DFT results

Crystal  Symmetry  System  Method  Remark  Result
Hf0.5Zr0.5O2 (polar orthorhombic Pca2₁) doped with Ba on 3.12% of the cation sublattice and charge-balanced by vacancies on 1.56% of O sites  -  (001) film at -3% biaxial strain, one quasi-random Zr16Hf15BaO63 cell, single domain, axis 1 the long one and 3 along the polarization as counted from fluorite  DFT (PBEsol)  not checked against measurements  C44 88 GPa; C55 95 GPa; C66 136 GPa
amorphous oxide with a metal composition of In:Ga:Zn = 1:3:2  -  O atom (bonded to 2 Ga and 1 Zn; 3.53 Å from the defect) at interstitial H (charge +1; as a hydroxyl; nearest metals Ga at 2.5 Å, Zn at 2.6 Å, Zn at 2.6 Å, Zn at 2.7 Å and Zn at 2.7 Å)  DFT (r2SCAN)  not checked against measurements; a learned potential made the glass; without the cell's charged background, about 0.2 eV higher per unit of positive charge; with the core hole its sign may differ  O 1s XPS binding energy shift (initial-state approximation) referenced to the mean of all O sites in the defect-free film 0.11 eV; ΔEB(O 1s, initial state) with respect to the same site in the defect-free cell 0.23 eV
stepped (0001) surface of 4H-SiC (bilayer step height), all other surface sites capped by H  -  reaction SiH3Cl(g) → SiH3* + Cl* (dissociative adsorption; SiH3 goes to the C atom and Cl to the Si atom) at an atom of a step's edge and a top atom bonded to it (bare C and bare Si), 2.62 nm² cell  r2SCAN+rVV10  -  change in the pre-reaction adsorption energy on including ZPE 0.05 eV; zero-point vibrational energy (ZPVE) correction to the reaction energy of the product relative to the separated reactants 0.09 eV
amorphous HfO2 surface with an OH density of 6.7 nm⁻²  -  reaction SiMe3(NMe2) → SiMe3* + NMe2* (with further changes of bonds; SiMe3(NMe2) = (dimethylamino)trimethylsilane), 1.19 nm² cell, gas at 10 Pa  transition-state theory on optB88-vdW//r2SCAN+rVV10  r2SCAN+rVV10 missed its lab check on sticking probabilities; one patch of a glass that a learned potential made; other bonds change too; the product can fall back, so it assumes a further step that takes 1 s; with estimated vibrations  log10(net TOF / s⁻¹) at 150 °C, without competing reactions -8.5; log10(net TOF / s⁻¹) at 250 °C, without competing reactions -7.5; log10(net TOF / s⁻¹) at 350 °C, without competing reactions -6.9; log10(net TOF / s⁻¹) at 450 °C, without competing reactions -7.2
diamond cubic Si  #227  Ge(i) defect, charge +1, spin 1/2, about C3v symmetry, nucleus: Si with 4 Si at 2.35 to 2.36 Å, 5.76 Å from the atom with the most spin, mean of 3 alike  PBEsol on HSE06 geometries  this charge is never the stable one; probably depends on the cell's size; the isotropic part lacks core polarization  isotropic part of the ²⁹Si hyperfine tensor -31.1 MHz; anisotropic ²⁹Si hyperfine constant b (A∥ = a + 2b) -0.15 MHz
AlMe2Cl adsorbed on amorphous SiO2 with 4.1 F per nm²  -  coverage 0.69 per nm², intact  ωB97M-V//r2SCAN+rVV10  not checked against measurements; one small patch, and a learned potential made the glass; the surface is metastable, as it has a lower form; at best metastable, as a reacted form is lower in r2SCAN+rVV10  Ead with ½ E([AlMe2Cl]2) as the gas-phase reference -0.04 eV
gaseous Ge(allyl)Cl3⁻  -  doublet, anion of: (allyl)trichlorogermane  ωB97X-D3(BJ)  -  ZPE 2.010 eV
δ-TaN  #225  -  LAK  not checked against measurements; the lattice has imaginary phonons at 295 K in one or more functionals  areal ballistic conductance for transport normal to the (001) plane 1.48 ×10¹⁵ S/m²; areal ballistic conductance for transport normal to the (110) plane 1.64 ×10¹⁵ S/m²; areal ballistic conductance for transport normal to the (111) plane 1.68 ×10¹⁵ S/m²; average Sharvin conductance per unit area over all plane orientations 1.61 ×10¹⁵ S/m²
reaction Ir(CH2CHCH2)3(g) + 9/2 N2H4(g) → Ir(s) + 9 HCN(g) + 12 H2(g)  -  -  r2SCAN+rVV10//rev-vdW-DF2  this method missed its lab check, putting depositions too far uphill  ΔE_rxn (electronic) 11.22 eV; ΔG_rxn (200 °C, each gas at 1 bar) -2.12 eV; ΔG_rxn (300 °C, each gas at 1 bar) -4.25 eV; ΔG_rxn (400 °C, each gas at 1 bar) -6.42 eV
zinc-blende GaSb  #216  Te(Sb) defect  HSE06 + a hydrogenic model with r2SCAN's band mass  an unsure finite-size correction; spin-orbit coupling matters here, and is left out; this method missed its lab check  (0/+) level relative to the valence band maximum 0.88 eV; donor ionization energy (0/+) 0.00 eV
a-TiO2(101) (a = anatase), initially bare, with 5.2 O per nm² each replaced by 2 F  -  removal of one surface atom as TiF4(g), 1.16 nm² cell  r2SCAN+rVV10  not checked against measurements; an upper bound  minimum removal energy over the sites sampled, any ligands coming from the surface 3.57 eV
the gas-phase dissociative ionization e⁻ + AlMe2(hfac) → AlMe(hfac) + CH3⁺ + 2 e⁻  -  hfac: hexafluoroacetylacetonato  ωB97M-V//ωB97X-D3(BJ)  not checked against measurements  thermodynamic threshold (T = 0 K) 12.35 eV
amorphous Ga-Zn mixed oxide with a molar Ga-to-Zn ratio of 5:1  -  O atom (bonded to 3 Ga; 2.99 Å from the defect) at an O vacancy holding one H (charge +1; as H on metal; the missing O was bonded to 3 Ga; nearest metals Ga at 1.8 Å, Ga at 2.0 Å, Ga at 2.0 Å, Zn at 3.2 Å and Ga at 3.4 Å)  DFT (r2SCAN)  not checked against measurements; a learned potential made the glass; includes a lasting rearrangement of the glass; without the cell's charged background, about 0.2 eV higher per unit of positive charge; with the core hole its sign may differ  O 1s XPS binding energy shift (initial-state approximation) referenced to the mean of all O sites in the defect-free film 0.05 eV; ΔEB(O 1s, initial state) with respect to the same site in the defect-free cell 0.00 eV
free-standing rock-salt (Fm-3m) AlN(110) slab with 9 cation layers  -  bare  HSE06 on r2SCAN+rVV10 geometries  not checked against measurements; the k-mesh can miss a band edge  Eea relative to the bulk conduction-band edge (mean of both sides) -0.27 eV
an O vacancy near the interface of SiO2 on the polar faces of GaN  -  4.8 Å into the amorphous SiO2 from interface 2, the N face, (000-1), of GaN against SiO2, at a site bonded to 2 Si  TASK  one site in one model; a nearby site is lower; a lower state of another sort isn't counted; the same calculation in HSE06 missed its lab check  effective Hubbard correlation energy U of the defect at charge +1 -0.26 eV
an O vacancy holding one H in amorphous In-Ga oxide (In:Ga = 2:1)  -  charge -1, with H bonded to In at 1.76 Å, In at 2.43 Å, and 2.41 Å from the nearest O  DFT (r2SCAN)  a learned potential made the glass; this method's wavenumbers just missed their lab check  highest harmonic vibrational frequency of H 1604 cm-1; Bader charge on H -0.44 e